rhombohedral UGd2O4N (space group R3m) by DFT (r2SCAN) (remark: the magnetic order is undecided) -> net moment 0.00 μB/atom
La2GeI2 (space group R-3m) by r2SCAN+D4 -> net moment 0.00 μB/atom